DFT results

ordered Ba0.5Sr0.5SnN2 (space group I-4), 1/1 SL by GLLB-SC => conduction-band effective mass 0.31 m_e